Simulation summary

With r2SCAN, we obtain for bcc barium ((001) plane strained biaxially by +3%, remaining dimensions unchanged) a mean distance to the closest neighbouring atom of 4.478 Å, a distance from barium to the closest atom in its first coordination shell of 4.478 Å and a longest Ba–neighbour distance in the first coordination sphere of 4.478 Å.
Calculations on InSb3Se4Te2 (space group R3m) (on the lattice of BiSb3Se4Te2) with r2SCAN+rVV10 yield a mean distance to the closest neighbouring atom of 2.858 Å and an average In-site bond length (6 nearest neighbors) of 2.914 Å.
Calculations on NbRh2Zn (space group P4/mmm) (with the lattice vectors of MoRh2Zn) with r2SCAN yield a mean distance to the closest neighbouring atom of 2.626 Å and an average Nb-site bond length (12 nearest neighbors) of 2.752 Å.
With HSE06, we obtain for Cs4AuHCl2 (space group P2/m) (+1.5% uniaxial strain along [010], other dimensions held) a mean distance to the closest neighbouring atom of 3.484 Å, a distance from gold to the closest atom in its first coordination shell of 3.583 Å and a longest Au–neighbour distance in the first coordination sphere of 3.617 Å.